Task: estimate the ωB97M-V without VV10//ωB97X-D3(BJ) result for gaseous N2H4 (name: hydrazine).
Answer: molecular dipole moment 1.93 D and average static electronic dipole polarizability 3.37 Å^3

Task: estimate the LAK on r2SCAN geometries result for an O atom (bonded to 2 In, 1 Ga and 1 Zn; 3.20 Å from the defect) at an O vacancy (charge 0; the missing O was bonded to 1 In, 2 Ga and 1 Zn; nearest metals Zn at 1.5 Å, Ga at 1.7 Å, Ga at 2.3 Å, In at 2.4 Å and Ga at 3.7 Å) in low-density amorphous structure of InGaZnO4 at 5.53 grams per cubic centimetre (remark: such values missed their lab check; a learned potential made the glass).
Answer: ¹⁷O QCC (C_Q) 3.88 MHz

Task: estimate the LDA result for a bilayer of WSSe (S-W-Se from the bottom) in AbA BaB stacking (sites lettered from the bottom, anions in capitals) (remark: not checked against measurements).
Answer: calculated energy gap 1.0 eV

Task: estimate the r2SCAN on r2SCAN+rVV10 geometries result for a Cl atom (in Cl2HSi; bonded to Si; one of 2 alike) of reacted SiHCl3 (split into Cl2H2OSi (with OH from the slab, with no bond to the surface) and Cl (on Al)) on amorphous Al2O3 with 7.2 OH per nm² (coverage 0.90 per nm²) (remark: one small patch, and a learned potential made the glass; the surface is metastable, as it has a lower form; other products may be lower).
Answer: Q_Bader of Cl (ground state) -0.75 e, Bader charge on Cl in the core-hole state, including the charge of the hole 0.04 e, number of electrons gained by the adsorbate on core-hole formation from Bader analysis, which overestimates the charge transfer 0.10 and max–min spread in initial-state Cl 2p3/2 chemical shifts among like atoms 0.15 eV